Calculated properties

We ran r2SCAN on an O atom (bonded to 1 In and 2 Zn; 3.20 Å from the defect) at an O vacancy holding one H (charge -1; as H on metal; the missing O was bonded to 2 In and 2 Zn; nearest metals Zn at 2.1 Å, In at 2.2 Å, In at 2.3 Å, Zn at 2.3 Å and Ga at 3.4 Å) in low-density a-InGaZnO4 model with ρ = 5.24 g·cm⁻³ (remark: not checked against measurements; a learned potential made the glass; it may ionize in a larger cell; metals trap two of the electrons, and in HSE06 such forms are almost never as stable as charge +1; without the cell's charged background, about 0.2 eV higher per unit of positive charge; with the core hole its sign may differ) and found that its initial-state contribution to the O 1s binding energy shift from the average over O atoms in the defect-free film is -0.62 eV and its initial-state contribution to the O 1s binding energy shift, referenced to the same atom with no defect present is 0.13 eV.